[TM] MoTi₃Si₂ [Fmm2, No. 42]: near-Fermi-level density of states (DOS, window half-width ≈ 0.2 eV) = 0.771 states/eV per atom
[r2SCAN+rVV10] Sn₃Au₃AgIn₂ [P3m1, No. 156], on the lattice of In2CuAu3Sn3 (remark: doubtful): near-Fermi-level density of states (DOS, window half-width ≈ 0.2 eV) = 0.272 states/eV per atom
[r²SCAN] V₄O₅ [I4/m, No. 87]: near-Fermi-level density of states (DOS, window half-width ≈ 0.2 eV) = 0.458 states/eV per atom, spin polarization near the Fermi level = 92.97 %, maximum atom-resolved spin moment = 2.264 Bohr magnetons
[GGA-PBEsol] InNiY [C2/m, No. 12]: near-Fermi-level density of states (DOS, window half-width ≈ 0.2 eV) = 0.634 states/eV per atom, relative energy E_rel (reference: P6̄2m structure) = 33.85 meV per atom
[PBEsol+SOC] FeSi [P2₁/c, No. 14], +1.6% uniaxial strain along [100]: near-Fermi-level density of states (DOS, window half-width ≈ 0.2 eV) = 0.868 states/eV per atom, maximum atom-resolved spin moment = 0.868 Bohr magnetons, largest magnitude of the atomic orbital moment μL = 0.026 Bohr magnetons
[BEEF-vdW] Ca2Au3Ga [R-3m], on the lattice of Ca2Pd3Ga: near-Fermi-level density of states (DOS, window half-width ≈ 0.2 eV) = 0.446 states/eV per atom
[HSE] Hf5Bi4 [I4/m]: near-Fermi-level density of states (DOS, window half-width ≈ 0.2 eV) = 0.724 states/eV per atom
[BEEF-vdW] GaZn₄Cu₅ [P4/mmm, No. 123], on the lattice of Cu5Zn4Sn: near-Fermi-level density of states (DOS, window half-width ≈ 0.2 eV) = 0.258 states/eV per atom
[vdW-DF3-opt1] BiSbP2Te6 [Cm], -3% biaxial strain in the (100) plane: near-Fermi-level density of states (DOS, window half-width ≈ 0.2 eV) = 0.060 states/eV per atom, strain energy = 12.15 meV per atom, avg. in-plane stress (+ = tension) = -2.167 GPa
[vdW-DF-C09] MoNbTe₄ [Amm2, No. 38], +1.6% uniaxial strain along [100]: near-Fermi-level density of states (DOS, window half-width ≈ 0.2 eV) = 0.586 states/eV per atom
[BEEF-vdW] 1T-Nb2CS2 [P-3m1], at 1.5 GPa: near-Fermi-level density of states (DOS, window half-width ≈ 0.2 eV) = 0.303 states/eV per atom
[GGA-PBEsol] RuKO₃ [R3̄, No. 148] (remark: doubtful: the average over energy may be far from the value at the Fermi level itself, and can even change the other way): near-Fermi-level density of states (DOS, window half-width ≈ 0.2 eV) = 0.620 states/eV per atom